DFT results

SevenNet-l3i5 (machine-learned potential) gives cubic TiGe in F-43m (remark: doubtful: the cell is unstable against strain in DFT) an elastic constant C11 of 38.60 GPa, an elastic constant C12 of 35.58 GPa and an elastic constant C44 of -1.07 GPa. PET-OMat-S (machine-learned potential) gives WRh in Pm-3m (remark: doubtful: the cell is unstable against strain in DFT) an elastic constant C11 of -30.14 GPa, an elastic constant C12 of 381.5 GPa and an elastic constant C44 of 43.28 GPa. PET-OMat-S+D3(BJ) (machine-learned potential) gives HgClI in P-4m2 an elastic constant C11 of 34.16 GPa, an elastic constant C12 of 9.52 GPa, an elastic constant C13 of 13.86 GPa, an elastic constant C33 of 14.58 GPa and an elastic constant C44 of -2.92 GPa. PET-OMat-S (machine-learned potential) gives tetragonal AlNb in P4/mmm an elastic constant C11 of 300.9 GPa, an elastic constant C12 of 42.61 GPa, an elastic constant C13 of 106.1 GPa, an elastic constant C33 of 192.2 GPa and an elastic constant C44 of 88.80 GPa. SevenNet-l3i5 (machine-learned potential) predicts that cubic IrNiSi in F-43m (remark: doubtful: the cell is unstable against strain in DFT) has an elastic constant C11 of 249.5 GPa, an elastic constant C12 of 252.2 GPa and an elastic constant C44 of -6.01 GPa. PET-OMat-S (machine-learned potential) gives tetragonal Mn3Co3Al2 in P-4m2 an elastic constant C11 of 89.92 GPa, an elastic constant C12 of 114.7 GPa, an elastic constant C13 of 96.86 GPa, an elastic constant C33 of 163.3 GPa and an elastic constant C44 of 96.20 GPa. MACE-MPA-0 (machine-learned potential) gives B2 TiAu in Pm-3m an elastic constant C11 of 123.0 GPa, an elastic constant C12 of 124.0 GPa and an elastic constant C44 of 70.74 GPa. MACE-MPA-0 (machine-learned potential) predicts that KLiTa2Se6 in R3 has an elastic constant C11 of 35.74 GPa, an elastic constant C12 of 63.15 GPa, an elastic constant C13 of 26.24 GPa, an elastic constant C33 of 55.86 GPa and an elastic constant C44 of -55.75 GPa. GGA-PBEsol gives t-HfO2 an elastic constant C11 of 387.8 GPa, an elastic constant C12 of 239.6 GPa, an elastic constant C13 of 73.14 GPa, an elastic constant C33 of 321.8 GPa and an elastic constant C44 of 24.24 GPa. SevenNet-l3i5 (machine-learned potential) gives D022 MoAl3 an elastic constant C11 of 174.4 GPa, an elastic constant C12 of 176.7 GPa, an elastic constant C13 of 92.93 GPa, an elastic constant C33 of 197.7 GPa and an elastic constant C44 of 56.42 GPa. GGA-PBEsol gives trigonal Ti2N in P-3m1 (remark: doubtful: the cell is unstable against strain in DFT) an elastic constant C11 of 379.8 GPa, an elastic constant C12 of 74.10 GPa, an elastic constant C13 of 81.04 GPa, an elastic constant C33 of 372.9 GPa and an elastic constant C44 of -57.02 GPa. SevenNet-l3i5 (machine-learned potential) predicts that rhombohedral NbCu in R-3m has an elastic constant C11 of 133.3 GPa, an elastic constant C12 of 124.7 GPa, an elastic constant C13 of 56.53 GPa, an elastic constant C33 of 295.7 GPa and an elastic constant C44 of 47.10 GPa.